Computed values

When TiZrTa2Si2 (I4mm) is calculated with DFT (PBEsol), the bulk modulus K is 164 GPa.
We ran PET-OMat-S (machine-learned potential) on LuAu4In (Cmmm) and found that its bulk modulus K is 104 GPa.